Relaxed structures from a DFT study of interstitial Ga near the interface of amorphous HfO2 on amorphous In3GaZn2O8

They can include metastable forms and reference structures, such as a clean host or a free molecule. Learned potentials proposed many of the starting structures, and made any amorphous part.

A periodic cell (Ga11Hf40In30O160Zn20, charge +2, net moment 1 μB), relaxed in r2SCAN:
261
Lattice="11 0 0 0 11 0 0 0 26.6804" pbc="T T T"
O 4.373 5.657 0.241
In 1.735 9.271 0.301
O 5.028 10.989 0.46
O 3.508 8.229 0.615
Ga 0.771 4.072 0.775
O 10.492 5.386 0.912
In 9.633 1.793 1.03
Zn 5.044 1.866 1.083
O 0.443 7.773 1.144
O 7.39 9.661 1.419
O 6.982 5.279 1.525
Zn 6.929 7.43 1.462
O 8.871 7.343 1.571
In 9.648 9.356 1.81
O 0.514 2.595 1.882
O 0.715 10.219 1.911
O 1.951 5.026 1.961
In 3.701 6.462 2.036
In 4.81 9.516 1.966
In 1.774 0.982 2.329
Zn 7.226 0.342 2.409
O 3.54 2.157 2.419
In 8.89 5.281 2.365
Ga 0.78 6.447 2.435
O 9.222 0.346 2.504
O 6.404 2.216 2.506
Zn 5.97 4.066 2.643
O 5.376 7.611 2.711
O 9.115 3.198 2.772
O 3.117 10.389 2.989
Zn 3.022 3.804 3.338
O 2.197 7.318 3.259
O 4.582 5.033 3.478
O 5.774 10.652 3.564
O 10.549 5.878 3.679
Zn 4.31 0.886 3.822
In 1.572 9.179 3.809
O 10.305 9.05 3.903
Zn 7.769 2.414 3.99
In 10.937 3.483 4.031
O 0.66 1.323 4.249
O 7.897 5.633 4.244
In 9.952 0.083 4.571
In 5.733 6.607 4.675
In 9.237 7.367 4.716
O 1.842 3.89 4.844
O 7.263 8.098 4.846
O 8.003 0.672 4.948
O 3.489 1.373 5.438
In 6.633 9.925 5.389
O 7.006 3.092 5.653
O 9.734 3.671 5.683
O 3.848 6.9 5.76
Ga 8.032 4.66 5.867
O 1.861 9.142 5.866
In 1.535 1.377 6.235
In 2.585 5.265 6.253
O 6.272 5.489 6.346
O 4.733 9.717 6.39
O 10.729 0.104 6.536
O 9.842 8.03 6.577
Ga 3.397 8.434 6.655
Ga 4.224 0.442 6.864
Zn 5.446 3.584 6.856
In 7.6 1.456 6.969
Zn 0.305 9.212 7.012
O 7.48 10.381 7.238
O 5.537 1.576 7.416
O 8.758 5.387 7.443
O 0.952 5.602 7.444
O 3.765 4.182 7.517
In 10.508 4.046 7.699
O 2.689 0.405 7.849
Ga 9.073 7.133 7.946
O 0.82 2.364 7.955
O 9.04 2.35 8.11
Zn 6.405 6.048 8.152
O 2.958 8.11 8.465
In 10.299 0.611 8.572
O 6.32 4.063 8.778
O 7.473 7.615 8.757
O 0.508 9.78 8.9
Zn 1.336 6.699 8.999
In 7.005 9.738 9.13
O 10.331 7.059 9.289
Zn 5.373 1.328 9.422
Zn 2.073 2.089 9.407
In 2.616 9.995 9.461
In 4.318 4.453 9.557
O 4.879 10.405 9.616
O 7.239 1.17 9.723
In 7.978 3.365 9.774
O 9.996 4.29 9.815
O 5.293 6.399 9.766
O 9.055 10.054 9.751
O 3.961 2.459 9.923
O 2.636 5.644 10.177
Ga 10.488 8.81 10.282
O 10.411 1.256 10.52
In 3.688 7.4 10.595
O 1.242 7.89 10.745
O 2.272 0.549 10.766
Ga 9.742 5.952 10.801
In 6.943 7.101 11.031
O 1.618 3.034 11.211
O 7.946 5.294 11.175
O 6.568 9.131 11.165
In 8.52 0.591 11.26
O 9.105 7.695 11.357
In 10.575 3.09 11.602
O 3.428 9.162 11.599
Ga 5.057 10.139 11.584
Zn 0.714 0.407 11.841
O 8.462 2.719 11.784
In 3.529 1.968 11.972
O 4.016 4.104 12.106
In 2.018 4.883 12.072
O 10.805 9.704 12.08
O 10.836 5.29 12.187
O 5.388 0.904 12.254
O 5.249 6.846 12.485
In 1.356 8.362 12.778
Zn 8.057 4.269 12.903
O 10.762 1.53 13.149
In 9.107 8.819 13.12
O 8.05 10.722 13.054
Ga 4.971 5.179 13.201
O 2.255 6.513 13.441
O 2.582 1.022 13.615
O 5.133 9.855 13.655
O 6.389 4.185 13.782
O 10.67 7.596 13.943
O 1.185 3.94 13.952
Zn 5.773 8.042 13.98
O 7.646 7.763 14.083
Hf 6.326 0.404 14.181
O 9.213 4.693 14.399
Hf 0.038 5.676 14.367
Zn 3.342 10.377 14.354
Zn 9.713 0.749 14.649
Hf 1.113 2.075 14.656
O 2.196 8.794 14.732
O 4.321 5.334 14.974
O 5.211 1.969 15.058
O 8.033 0.456 15.406
Hf 3.101 6.956 15.353
O 0.429 10.981 15.366
Zn 8.284 6.76 15.525
O 10.349 2.45 15.681
Hf 5.804 3.935 15.719
O 4.843 8.004 15.714
O 1.495 5.861 15.948
O 5.786 10.731 16.134
O 2.413 2.371 16.207
O 9.986 6.013 16.278
O 3.091 10.692 16.349
O 7.469 2.844 16.393
Hf 9.216 3.946 16.378
O 6.995 5.449 16.367
Hf 1.296 9.737 16.573
Hf 4.277 1.252 16.745
O 7.599 7.972 17.08
Hf 5.799 8.972 17.223
Hf 7.768 0.96 17.299
O 4.567 3.492 17.304
O 2.465 7.822 17.318
O 10.786 8.292 17.387
O 0.102 4.13 17.576
O 9.516 10.657 17.607
Hf 0.576 6.406 17.676
Hf 1.987 3.324 17.876
O 5.826 1.299 18.145
O 8.613 4.625 18.25
Hf 7.057 6.023 18.329
Hf 9.033 8.803 18.335
O 9.184 2.003 18.375
O 5.25 7.357 18.385
O 1.336 10.623 18.463
O 7.264 10.119 18.578
O 3.309 1.897 18.662
O 4.58 9.843 18.746
O 2.156 5.171 18.762
O 0.817 2.142 19.075
Hf 3.458 8.111 19.136
Hf 10.525 0.481 19.171
Hf 5.138 3.041 19.321
Hf 10.088 3.641 19.387
O 5.964 4.821 19.377
O 8.347 7.132 19.485
O 10.629 5.781 19.554
O 1.385 7.686 19.754
Hf 2.558 0.544 20.026
O 9.993 9.505 19.991
Hf 6.1 10.958 20.097
O 6.71 2.128 20.174
O 3.667 6.711 20.577
O 4.489 1.027 20.723
Hf 1.488 5.734 20.65
O 2.913 9.586 20.727
O 9.856 1.83 20.776
O 8.688 4.19 20.846
O 0.736 0.106 20.975
O 4.262 3.693 21.096
O 0.481 3.945 21.064
Hf 9.252 6.166 21.151
Hf 0.687 9.018 21.231
O 7.747 0.24 21.43
O 5.821 9.503 21.536
Hf 8.045 2.373 21.566
O 2.316 1.902 21.654
O 0.096 6.891 21.911
Hf 4.449 5.583 21.995
O 8.117 7.616 22.039
Hf 0.393 2.101 22.144
O 6.464 5.33 22.442
O 2.38 5.585 22.487
Hf 8.055 9.565 22.525
Hf 4.08 2.123 22.563
Hf 4.035 9.166 22.581
O 10.132 9.386 22.74
O 1.985 8.546 22.816
O 6.369 2.353 23.042
O 4.089 0.111 23.12
O 9.008 5.449 23.096
O 4.731 7.319 23.241
O 9.125 2.427 23.363
O 4.355 4.06 23.62
O 0.622 0.636 23.713
O 0.537 3.26 23.82
Ga 6.254 4.092 23.811
Hf 7.454 6.683 23.813
Hf 1.392 6.834 23.784
O 7.261 8.682 24.191
O 8.598 10.83 24.223
O 3.224 1.984 24.539
Hf 9.794 4.208 24.491
Hf 10.497 10.16 24.642
Hf 7.635 1.577 24.718
O 3.906 9.206 24.768
O 6.154 0.227 24.865
O 0.031 5.846 24.922
O 5.922 5.737 24.955
O 2.85 6.2 25.003
O 7.692 3.681 25.056
Hf 4.099 0.167 25.229
O 0.597 8.441 25.22
Hf 1.117 1.81 25.316
O 8.507 6.27 25.491
Hf 4.525 7.351 25.508
Hf 3.693 4.253 25.586
Hf 7.272 9.836 26.056
O 10.757 0.516 26.16
O 10.411 3.103 26.159
O 9.278 9.114 26.18
O 2.325 0.236 26.29
O 5.227 3.136 26.29
O 2.045 3.458 26.296
Hf 10.108 7.098 26.355
Zn 6.625 4.667 26.493
O 6.125 8.172 26.458
O 7.949 1.052 26.608

A periodic cell (Ga11Hf40In30O160Zn20, charge +1), relaxed in r2SCAN:
261
Lattice="11 0 0 0 11 0 0 0 26.6804" pbc="T T T"
O 5.226 3.086 0.014
O 4.415 5.751 0.296
In 1.78 9.217 0.272
O 4.311 0.51 0.473
Ga 6.119 1.272 0.58
O 3.606 8.33 0.629
Ga 0.827 4.094 0.728
Zn 3.541 2.278 0.801
O 10.468 5.441 0.888
In 9.647 1.855 1.007
O 0.413 7.794 1.134
O 6.618 10.353 1.099
O 7.029 5.25 1.368
Zn 6.846 7.29 1.453
O 8.78 7.459 1.608
O 0.788 10.31 1.75
In 9.889 9.316 1.827
O 0.495 2.659 1.917
O 1.949 5.072 1.92
Zn 5.731 3.929 1.984
In 4.775 9.62 1.998
In 3.711 6.515 2.058
O 9.213 0.228 2.419
O 6.306 2.041 2.359
In 8.86 5.294 2.354
Ga 0.761 6.456 2.409
In 1.608 0.989 2.642
O 3.328 2.25 2.684
O 9.049 3.199 2.744
O 5.393 7.663 2.719
Zn 7.322 0.152 2.821
O 3.095 10.421 3.083
O 2.185 7.321 3.243
O 4.683 4.979 3.291
Zn 3.01 3.986 3.49
O 10.538 5.872 3.653
O 5.714 10.584 3.74
Zn 4.341 0.955 3.837
Zn 7.61 2.51 3.872
O 10.429 9.037 3.934
In 1.678 9.139 3.992
In 10.885 3.572 4.054
O 7.911 5.64 4.245
O 0.501 1.448 4.384
In 9.929 0.033 4.639
In 5.774 6.514 4.615
In 9.246 7.382 4.714
O 7.971 0.673 4.856
O 1.785 3.986 4.921
O 7.261 8.067 4.867
O 3.435 1.305 5.47
In 6.605 9.838 5.53
O 6.986 3.089 5.602
O 9.717 3.737 5.726
O 3.881 6.866 5.756
Ga 8.023 4.664 5.879
O 1.918 9.033 6.03
In 1.508 1.384 6.315
O 6.266 5.457 6.349
In 2.575 5.29 6.357
O 10.743 0.058 6.59
O 9.846 8.024 6.586
O 4.757 9.681 6.557
Ga 3.475 8.348 6.772
Ga 4.2 0.424 6.91
In 7.61 1.48 6.903
Zn 5.443 3.573 6.876
Zn 0.32 9.17 7.09
O 7.574 10.413 7.261
O 5.55 1.555 7.398
O 8.708 5.393 7.492
O 0.939 5.625 7.525
O 3.769 4.165 7.561
In 10.495 4.06 7.736
O 2.68 0.415 7.915
O 0.804 2.382 8.001
Ga 9.075 7.142 7.964
O 9.03 2.334 8.101
Zn 6.458 6.012 8.165
In 10.269 0.583 8.606
O 3.02 8.063 8.569
O 7.471 7.643 8.749
O 6.336 4.015 8.781
O 0.527 9.764 8.955
Zn 1.354 6.702 9.087
In 7.022 9.764 9.154
O 10.325 7.052 9.308
Zn 5.408 1.336 9.423
Zn 2.079 2.071 9.433
In 2.635 9.971 9.511
In 4.348 4.436 9.6
O 4.902 10.418 9.629
O 7.264 1.142 9.757
In 7.996 3.337 9.794
O 10.004 4.268 9.837
O 5.345 6.359 9.774
O 9.07 10.04 9.785
O 3.981 2.441 9.925
O 2.678 5.649 10.217
Ga 10.5 8.795 10.326
O 10.428 1.25 10.539
In 3.771 7.371 10.661
O 2.29 0.541 10.792
Ga 9.761 5.938 10.818
O 1.224 7.871 10.788
In 6.983 7.095 11.037
O 1.641 3.033 11.214
O 7.967 5.28 11.178
O 6.562 9.108 11.166
In 8.553 0.583 11.301
O 9.123 7.685 11.381
In 10.602 3.079 11.637
O 3.446 9.159 11.601
Ga 5.078 10.147 11.598
O 8.483 2.707 11.805
Zn 0.742 0.398 11.872
In 3.559 1.962 11.975
O 4.051 4.096 12.093
In 2.044 4.873 12.093
O 10.818 9.704 12.115
O 10.857 5.274 12.195
O 5.418 0.909 12.257
O 5.25 6.836 12.466
In 1.377 8.358 12.809
Zn 8.093 4.27 12.918
O 8.044 10.675 13.052
O 10.798 1.524 13.167
Ga 4.991 5.169 13.207
In 9.133 8.803 13.155
O 2.284 6.505 13.445
O 2.61 1.007 13.595
O 5.171 9.857 13.654
O 6.413 4.177 13.76
O 1.229 3.925 13.948
Zn 5.818 8.039 13.944
O 10.697 7.58 13.957
O 7.672 7.675 14.034
Hf 6.359 0.413 14.19
O 9.257 4.663 14.406
Hf 0.08 5.662 14.386
Zn 3.377 10.378 14.351
Zn 9.783 0.736 14.688
Hf 1.187 2.064 14.678
O 2.249 8.786 14.73
O 4.343 5.319 14.969
O 5.232 1.959 15.06
O 8.085 0.435 15.392
Hf 3.141 6.96 15.364
O 0.479 10.958 15.376
Zn 8.321 6.714 15.518
O 10.437 2.434 15.674
Hf 5.845 3.924 15.714
O 4.899 7.985 15.668
O 1.548 5.848 15.943
O 5.836 10.757 16.136
O 2.489 2.406 16.206
O 7.515 2.831 16.338
O 10.046 5.992 16.267
O 3.118 10.747 16.305
Hf 9.282 3.901 16.386
O 6.981 5.464 16.36
Hf 1.365 9.746 16.617
Hf 4.354 1.234 16.791
O 7.673 7.958 17.024
Hf 5.846 8.948 17.167
Hf 7.827 0.95 17.293
O 4.684 3.453 17.315
O 2.543 7.833 17.327
O 10.833 8.312 17.369
O 0.162 4.123 17.591
O 9.527 10.683 17.641
Hf 0.652 6.44 17.672
Hf 2.046 3.341 17.885
O 5.962 1.294 18.245
O 9.275 2.077 18.221
O 8.644 4.647 18.197
Hf 7.093 6.026 18.318
Hf 9.067 8.813 18.313
O 5.324 7.383 18.389
O 4.536 9.898 18.539
O 7.27 10.057 18.49
O 1.336 10.653 18.462
O 3.393 1.901 18.641
O 2.231 5.188 18.739
O 0.927 2.133 19.096
Hf 10.53 0.554 19.188
Hf 3.582 8.146 19.228
Hf 5.256 3.003 19.353
Hf 10.08 3.67 19.377
O 6.013 4.827 19.372
O 10.707 5.875 19.496
O 8.375 7.179 19.451
O 1.478 7.713 19.725
Hf 2.56 0.634 20.022
O 10.027 9.452 20.026
Hf 6.011 10.755 20.019
O 6.856 2.382 20.41
O 9.841 1.924 20.649
Hf 1.563 5.775 20.619
O 3.663 6.666 20.641
O 4.566 1.049 20.678
O 8.766 4.499 20.705
O 2.81 9.663 20.701
O 5.296 9.117 20.949
O 0.698 0.163 20.96
O 0.512 4.001 20.999
O 4.293 3.664 21.065
Hf 9.361 6.35 21.084
Hf 0.773 9.067 21.18
O 7.504 10.764 21.337
O 2.343 1.891 21.666
Hf 7.543 3.422 21.868
O 0.163 6.966 21.899
Hf 0.339 2.133 21.986
O 8.091 7.642 22.015
Hf 4.461 5.464 22.077
O 6.477 5.139 22.296
O 2.346 5.603 22.499
Hf 4.048 9.059 22.5
Hf 4.172 2.138 22.557
Hf 8.341 9.554 22.557
O 2.064 8.53 22.815
O 10.336 9.413 22.829
O 4.252 0.013 23.038
O 8.917 5.437 23.025
O 9.012 2.582 23.14
O 6.263 2.27 23.179
O 4.989 7.254 23.182
O 0.457 0.773 23.61
O 4.16 4.039 23.563
Hf 7.236 6.594 23.629
O 0.535 3.301 23.717
Hf 1.419 6.841 23.778
O 7.21 8.702 24.08
O 8.633 10.857 24.276
Hf 9.821 4.226 24.394
Hf 7.653 1.719 24.523
O 3.218 1.879 24.492
O 4.018 9.099 24.699
Hf 10.687 10.254 24.718
O 10.985 5.887 24.876
O 5.796 5.676 24.957
O 2.918 6.229 25.001
Hf 3.969 0.071 25.081
O 6.104 0.309 25.213
Hf 1.113 1.932 25.154
O 8.049 3.608 25.209
O 0.558 8.384 25.238
O 8.401 6.405 25.399
Hf 4.011 4.364 25.505
Hf 4.608 7.355 25.544
O 1.971 10.833 25.593
Hf 7.359 9.746 25.856
O 10.671 0.748 26.115
O 10.677 3.255 26.112
Zn 7.129 4.952 26.192
Hf 10.071 7.103 26.295
O 9.319 9.2 26.267
O 2.32 3.398 26.376
O 6.274 8.128 26.445
O 7.885 1.377 26.595

A periodic cell (Ga11Hf40In30O160Zn20, charge +1), relaxed in r2SCAN:
261
Lattice="11 0 0 0 11 0 0 0 26.6804" pbc="T T T"
In 1.729 9.364 0.228
O 4.719 3.596 0.345
O 4.476 6.14 0.409
O 5.02 0.113 0.476
Ga 0.682 4.023 0.706
O 3.484 8.466 0.777
O 10.496 5.423 0.943
In 9.56 1.857 0.96
O 0.49 7.819 1.103
Zn 4.825 1.841 1.213
O 7.026 5.473 1.44
Zn 6.95 7.592 1.533
O 7.492 9.753 1.494
O 2.082 5.15 1.575
O 8.91 7.41 1.587
In 9.644 9.446 1.803
O 0.704 10.254 1.905
O 0.503 2.698 1.988
In 4.821 9.655 1.962
Zn 5.768 4.181 2.07
In 3.718 6.739 2.208
Zn 7.205 0.494 2.292
Ga 0.771 6.408 2.298
In 1.699 1.023 2.383
O 6.386 2.327 2.408
In 8.857 5.317 2.38
O 9.254 0.465 2.496
O 3.441 2.157 2.584
O 9.067 3.25 2.777
O 5.433 7.795 2.842
O 3.072 10.438 3.062
Zn 3.067 3.942 3.206
O 2.066 7.265 3.338
O 4.642 5.12 3.36
O 5.755 10.796 3.543
O 10.562 5.9 3.617
In 1.505 9.186 3.725
Zn 7.605 2.528 3.932
O 10.275 9.127 3.905
Zn 4.208 0.873 3.959
In 10.932 3.515 4.021
O 0.643 1.339 4.314
O 7.949 5.682 4.299
In 9.886 0.167 4.549
O 1.841 4.141 4.629
In 5.815 6.606 4.663
In 9.278 7.396 4.681
O 7.948 0.743 4.917
O 7.323 8.143 4.869
In 6.62 9.97 5.312
O 3.443 1.394 5.579
O 3.848 6.951 5.638
O 7.022 3.132 5.687
O 9.774 3.684 5.691
O 1.835 9.31 5.777
Ga 8.075 4.673 5.903
In 2.599 5.308 6.182
In 1.504 1.09 6.291
O 4.73 9.747 6.324
O 6.311 5.541 6.37
O 10.622 0.02 6.527
Ga 3.36 8.486 6.529
O 9.92 7.905 6.57
Zn 5.468 3.606 6.869
Ga 4.24 0.427 6.961
In 7.604 1.455 6.953
Zn 0.316 9.152 7.004
O 7.461 10.376 7.194
O 5.552 1.593 7.429
O 3.8 4.271 7.475
O 8.791 5.302 7.512
O 1.004 5.526 7.45
In 10.574 3.976 7.703
O 2.706 0.266 7.933
O 0.827 2.237 7.941
Ga 9.134 7.047 7.958
O 9.061 2.325 8.089
Zn 6.347 6.068 8.184
O 2.836 8.084 8.257
In 10.265 0.563 8.578
O 7.525 7.567 8.747
O 6.312 4.077 8.797
O 0.477 9.756 8.87
Zn 1.461 6.71 8.956
In 7.014 9.683 9.083
O 10.416 7.012 9.29
Zn 5.413 1.321 9.448
Zn 2.098 1.921 9.38
In 4.287 4.454 9.539
In 2.613 9.774 9.54
O 4.963 10.38 9.579
O 7.279 1.195 9.707
O 9.037 10.02 9.733
In 8.001 3.36 9.754
O 10.047 4.228 9.814
O 5.258 6.422 9.816
O 3.96 2.436 9.875
O 2.628 5.635 10.226
Ga 10.498 8.787 10.261
O 10.42 1.187 10.53
O 1.347 8.014 10.704
O 2.306 0.438 10.756
Ga 9.8 5.898 10.784
In 7 7.058 10.995
In 3.743 7.189 11.082
O 1.638 2.943 11.197
O 7.998 5.253 11.155
O 6.636 9.084 11.157
In 8.514 0.556 11.258
O 9.163 7.651 11.331
Ga 5.143 10.117 11.549
In 10.592 3.02 11.602
O 3.542 9.143 11.6
O 8.482 2.684 11.769
Zn 0.751 0.369 11.854
In 3.554 1.908 11.929
O 4.044 4.06 12.078
In 2.019 4.777 12.101
O 10.8 9.674 12.079
O 5.431 0.877 12.217
O 10.863 5.235 12.187
O 5.369 6.751 12.522
In 1.339 8.333 12.788
Zn 8.061 4.217 12.894
O 8.058 10.67 13.037
In 9.128 8.777 13.106
O 10.806 1.493 13.161
Ga 4.983 5.086 13.24
O 2.554 6.567 13.209
O 2.613 0.976 13.572
O 5.207 9.834 13.664
O 6.404 4.091 13.774
O 10.711 7.499 13.894
O 1.224 3.91 13.953
O 7.716 7.652 14.04
Zn 5.868 8.026 13.96
Hf 6.363 0.398 14.194
Zn 3.387 10.343 14.321
O 9.206 4.582 14.41
Hf 10.984 5.581 14.388
Zn 9.781 0.705 14.69
Hf 1.187 2.019 14.675
O 2.24 8.75 14.683
O 4.318 5.265 14.984
O 5.208 1.919 15.066
Hf 3.135 6.942 15.332
O 8.074 0.422 15.384
O 0.478 10.913 15.366
Zn 8.295 6.681 15.545
O 4.888 7.944 15.644
O 10.448 2.409 15.683
Hf 5.828 3.881 15.741
O 1.498 5.859 15.857
O 2.484 2.383 16.202
O 5.849 10.739 16.161
O 10.008 5.937 16.266
O 3.115 10.71 16.282
O 7.49 2.785 16.358
Hf 9.258 3.849 16.421
O 6.961 5.423 16.374
Hf 1.374 9.694 16.615
Hf 4.338 1.21 16.804
O 7.631 7.924 17.006
Hf 5.799 8.901 17.161
Hf 7.772 0.905 17.299
O 4.696 3.402 17.342
O 2.516 7.771 17.278
O 10.822 8.265 17.355
O 0.137 4.107 17.606
O 9.461 10.659 17.631
Hf 0.687 6.413 17.68
Hf 2 3.3 17.887
O 9.227 2.05 18.245
O 8.623 4.608 18.217
O 5.914 1.25 18.285
Hf 7.068 5.978 18.34
Hf 9.043 8.77 18.277
O 5.314 7.32 18.398
O 1.27 10.624 18.434
O 4.478 9.821 18.507
O 7.216 9.992 18.492
O 3.347 1.885 18.648
O 2.234 5.128 18.764
O 0.869 2.084 19.07
Hf 10.456 0.531 19.197
Hf 5.214 2.981 19.42
Hf 10.048 3.648 19.421
O 5.989 4.783 19.395
O 8.365 7.147 19.428
Hf 3.643 8.056 19.365
O 10.719 5.835 19.519
O 1.526 7.631 19.719
Hf 2.46 0.587 19.964
O 10.009 9.419 19.96
Hf 5.916 10.633 19.982
O 6.824 2.386 20.414
O 4.5 0.976 20.626
O 9.821 1.911 20.697
O 8.724 4.498 20.73
Hf 1.576 5.711 20.684
O 2.727 9.649 20.679
O 3.65 6.54 20.793
O 0.628 0.13 20.949
O 5.11 8.966 20.863
O 0.523 3.943 21.024
Hf 9.34 6.345 21.088
Hf 0.714 9.032 21.136
O 4.333 3.667 21.293
O 7.327 10.651 21.351
O 2.292 1.857 21.6
Hf 7.451 3.45 21.906
O 0.162 6.935 21.88
Hf 0.327 2.097 22.044
O 8.039 7.624 21.997
Hf 4.383 5.452 22.405
Hf 4.148 1.914 22.457
O 6.421 5.153 22.487
Hf 3.91 9.056 22.525
Hf 8.231 9.524 22.621
O 2.279 5.532 22.67
O 10.244 9.35 22.742
O 1.956 8.561 22.791
O 8.993 5.441 23.038
O 4.287 10.939 23
O 6.133 2.284 23.082
O 8.829 2.64 23.223
O 4.782 7.339 23.275
O 0.638 0.62 23.654
Hf 7.391 6.6 23.734
O 0.389 3.18 23.787
Hf 1.315 6.897 23.808
O 8.677 10.904 24.193
O 4.179 4.293 24.29
O 7.386 8.608 24.255
O 3.279 1.812 24.379
Hf 9.725 4.2 24.494
Hf 7.504 1.677 24.622
Hf 10.538 10.223 24.628
O 6.223 0.014 24.803
O 3.784 9.232 24.768
O 0.038 5.84 24.958
O 5.987 6.095 25.083
Hf 4.204 0.125 25.183
Hf 1.182 1.798 25.24
Ga 5.208 2.942 25.218
O 2.761 6.584 25.189
O 0.579 8.474 25.204
O 7.94 3.583 25.387
O 8.566 6.235 25.454
Hf 4.642 7.557 25.571
Hf 3.344 4.843 26.084
Hf 7.399 9.919 26.054
O 10.838 0.541 26.162
O 10.47 3.099 26.189
O 9.355 9.153 26.211
O 2.388 0.283 26.263
O 2.002 3.398 26.254
Zn 7.095 5.076 26.282
Hf 10.124 7.151 26.356
O 7.958 0.976 26.553
O 6.068 8.482 26.629
